First-principles data

When ZnCdAs2O7 (P1) is calculated with DFT (LDA) (remark: doubtful: it includes the strain energy of another functional's geometry), the energy of mixing from Zn2As2O7 and Cd2As2O7 in the P-1 structure is -13.59 meV/atom.